crystal & symmetry & case & theory & remark & result & measured \\
\hline
orthorhombic ordered Ta0.5Nb0.5As0.5P0.5 (010) & No. 44 & 5.1 Å thick layer & PBE & - & electronic density of states near the Fermi level (within about 0.2 eV) 0.970 states/eV per atom & - \\
YSc3InN5 & Imm2 & (010) surface, 6.9 Å film & PBEsol & - & mean nearest-neighbour distance 2.242 angstrom; film thickness (nucleus to nucleus) 4.658 angstrom; min. internuclear distance 2.149 angstrom & - \\
Zn3TeN4 & Pmn21 & - & PET-OMat-S (machine-learned potential) & - & incompressibility 131 GPa & - \\
tetragonal ZrO2 (100) & - & 3.6 Å thick layer & LAK & - & calculated bandgap energy 4.14 eV & bulk ZrO2 (tetragonal, P42/nmc): band gap = 5.8 eV \\
trigonal HfSSe & No. 156 & freestanding sheet, thickness of 2 layers & HSE06@PBE & - & calculated min. direct gap 2.546 eV & - \\
ZnS & - & slab model of the (10-10) surface, roughly 10 Å in thickness, outermost S sites occupied by Se & HSE06@PBE & - & ionization potential 6.24 eV & - \\
trigonal Al2CaSi2 & No. 164 & Fe_{Al} defect, substitution level 1/12 & PBE & - & lattice constant a 4.136 angstrom; c-axis lattice parameter 7.107 angstrom; doped-site bond distance d_avg, averaged over the 4 nearest neighbours 2.414 angstrom; volumetric strain based on volume per atom -1.001 % & - \\
orthorhombic SnNb2S & No. 44 & - & PBEsol & - & lattice constant a 3.355 angstrom; unit cell dimension b 3.544 angstrom; c-axis lattice parameter 12.09 angstrom; density 7.777 g/cm³; mean nearest-neighbour distance 2.559 angstrom; min. internuclear distance 2.454 angstrom & - \\
K2NiF4-type MnK2F4 (001) & - & 13.1 Å thick layer & MACE-MPA-0+D3(BJ) (machine-learned potential) & - & surface energy 0.27 J m-2 & - \\
LaCu2Si2 & I4/mmm & Zn substituting for Cu, 1 in 10 & PBE & - & ΔE_sub 0.17 eV & - \\
SnO2 & P3221 & (0001) surface, 6.3 Å film & PBEsol & - & CBM depth below vacuum 6.39 eV & SnO2 (P42/mnm): electron affinity = 4.45 eV \\
trigonal Cu5Pt (10-10) & No. 164 & 9.1 Å thick layer & PBEsol & - & mean nearest-neighbour distance 2.477 angstrom; film thickness (nucleus to nucleus) 7.901 angstrom; min. internuclear distance 2.432 angstrom & - \\
orthorhombic ordered W0.5Mo1.5N (100) & No. 44 & 4.2 Å thick layer & RPBE & - & electron work function 3.34 eV & - \\
EuFe2As2 & I4/mmm & (101) surface, 11.0 Å film & PET-OMat-S (machine-learned potential) & - & surface energy 1.10 J m-2 & - \\
trigonal Tl2As2TiS6 & No. 147 & - & PW91 & doubtful: it includes the strain energy of another functional's geometry & enthalpy of formation -0.59 eV atom⁻¹ & - \\
rhombohedral HgK4P2 (11-20) & No. 166 & 14.0 Å thick layer & PBE & - & calculated min. direct gap 0.545 eV & - \\
Hf3ZrS8 & P2/m & sheet, 2 layers & PET-OMat-S+D3(BJ) (machine-learned potential) & - & energy of cleavage 0.43 J m-2 & - \\
cubic Rh2As & No. 225 & Sb_{As} defect, x_Sb = 25% & r²SCAN & - & lattice constant a 5.775 angstrom; doped-site bond distance d_avg, averaged over the 8 nearest neighbours 2.566 angstrom; volumetric strain based on volume per atom 4.213 % & - \\
rhombohedral ordered In0.5Al0.5P0.5Sb0.5 & No. 160 & - & PBE & - & volume per atom 28.2 Å^3/atom & - \\
monoclinic ZrSe3 & No. 11 & - & PBE+D3(BJ) & - & enthalpy of formation -1.09 eV atom⁻¹ & - \\
orthorhombic ordered Ta0.75Nb0.25N & No. 35 & neutral v_{Ta} defect (site 1 of 2), calculated in a cell of 32 atoms & PBE & - & average displacement of first-nearest-neighbor atoms away from the defect site 0.110 angstrom; maximum atomic displacement in the host lattice 0.143 angstrom & - \\
rock salt NbC (001) & No. 225 & 11.1 Å thick layer & PBEsol & - & electron work function 3.78 eV & NbC (Fm-3m): work function = 3.8 eV \\
rhombohedral GeTe (11-20) & - & 12.5 Å thick layer & r²SCAN & doubtful: it includes the strain energy of another functional's geometry & surface energy 0.21 J m-2 & - \\
orthorhombic MoSi2C3 (010) & No. 44 & 19.2 Å thick layer & PBEsol & - & electron work function 5.21 eV & - \\